DFT results

With transition-state theory on PBE0-D3(BJ), we obtain for the gas-phase reaction BF3 + H2O → BF2(OH) + HF (remark: not checked against measurements; the barrier from the reactants' complex may be much higher) a log10 of the pseudo-first-order rate coefficient (s⁻¹) at 200 °C under 100 Pa of the co-reactant of -3.7, a log10 of the pseudo-first-order rate coefficient (s⁻¹) at 300 °C under 100 Pa of the co-reactant of -2.5 and a log10 of the pseudo-first-order rate coefficient (s⁻¹) at 400 °C under 100 Pa of the co-reactant of -1.7.
Calculations on the gas-phase reaction Ga(NEt2)3 + H2O → Ga(NEt2)2(OH) + HNEt2 with transition-state theory on PBE0-D3(BJ) (remark: not checked against measurements; the saddle lies below the separated products; the reactants first form a complex; the barrier from the reactants' complex may be much higher) yield a log10 of the pseudo-first-order rate coefficient (s⁻¹) at 200 °C under 100 Pa of the co-reactant of 4.8, a log10 of the pseudo-first-order rate coefficient (s⁻¹) at 300 °C under 100 Pa of the co-reactant of 4.2 and a log10 of the pseudo-first-order rate coefficient (s⁻¹) at 400 °C under 100 Pa of the co-reactant of 3.9.
Calculations on the gas-phase reaction Zn(NEtMe)2 + H2S → Zn(NEtMe)(SH) + HNEtMe with transition-state theory on r2SCAN-D4//PBE0-D3(BJ) (remark: not checked against measurements; the reactants first form a complex; the barrier from the reactants' complex may be much higher) yield a log10 of the pseudo-first-order rate coefficient (s⁻¹) at 200 °C under 100 Pa of the co-reactant of 4.5, a log10 of the pseudo-first-order rate coefficient (s⁻¹) at 300 °C under 100 Pa of the co-reactant of 4.1 and a log10 of the pseudo-first-order rate coefficient (s⁻¹) at 400 °C under 100 Pa of the co-reactant of 3.8.
Calculations on the gas-phase reaction AlMeCl2 + HF → AlFCl2 + CH4 with transition-state theory on r2SCAN-D4//PBE0-D3(BJ) (remark: not checked against measurements; the reactants first form a complex; the barrier from the reactants' complex may be much higher) yield a log10 of the pseudo-first-order rate coefficient (s⁻¹) at 200 °C under 100 Pa of the co-reactant of 6.2, a log10 of the pseudo-first-order rate coefficient (s⁻¹) at 300 °C under 100 Pa of the co-reactant of 5.6 and a log10 of the pseudo-first-order rate coefficient (s⁻¹) at 400 °C under 100 Pa of the co-reactant of 5.2.
Calculations on the gas-phase reaction Ge(hmds)2 + H2O → Ge(hmds)(OH) + SiMe3(NHSiMe3) (hmds: bis(trimethylsilyl)amido) with transition-state theory on PBE0-D3(BJ) (remark: not checked against measurements; the barrier from the reactants' complex may be much higher) yield a log10 of the pseudo-first-order rate coefficient (s⁻¹) at 200 °C under 100 Pa of the co-reactant of 0.6, a log10 of the pseudo-first-order rate coefficient (s⁻¹) at 300 °C under 100 Pa of the co-reactant of 0.8 and a log10 of the pseudo-first-order rate coefficient (s⁻¹) at 400 °C under 100 Pa of the co-reactant of 1.0.
Calculations on the gas-phase reaction TeMe2 + H2O → TeMe(OH) + CH4 with transition-state theory on r2SCAN-D4//PBE0-D3(BJ) (remark: not checked against measurements; the barrier from the reactants' complex may be much higher) yield a log10 of the pseudo-first-order rate coefficient (s⁻¹) at 200 °C under 100 Pa of the co-reactant of -22.6, a log10 of the pseudo-first-order rate coefficient (s⁻¹) at 300 °C under 100 Pa of the co-reactant of -18.2 and a log10 of the pseudo-first-order rate coefficient (s⁻¹) at 400 °C under 100 Pa of the co-reactant of -15.0.
With transition-state theory on PBE0-D3(BJ), we obtain for the gas-phase reaction Si(nPr)Cl3 + NH3 → SiCl3(NH2) + C3H8 (remark: not checked against measurements; the barrier from the reactants' complex may be much higher) a log10 of the pseudo-first-order rate coefficient (s⁻¹) at 200 °C under 100 Pa of the co-reactant of -19.3, a log10 of the pseudo-first-order rate coefficient (s⁻¹) at 300 °C under 100 Pa of the co-reactant of -15.5 and a log10 of the pseudo-first-order rate coefficient (s⁻¹) at 400 °C under 100 Pa of the co-reactant of -12.8.
Calculations on the gas-phase reaction InH3 + H2S → InH2(SH) + H2 with transition-state theory on r2SCAN-D4//PBE0-D3(BJ) (remark: not checked against measurements; the barrier from the reactants' complex may be much higher) yield a log10 of the pseudo-first-order rate coefficient (s⁻¹) at 200 °C under 100 Pa of the co-reactant of 2.6, a log10 of the pseudo-first-order rate coefficient (s⁻¹) at 300 °C under 100 Pa of the co-reactant of 2.8 and a log10 of the pseudo-first-order rate coefficient (s⁻¹) at 400 °C under 100 Pa of the co-reactant of 3.0.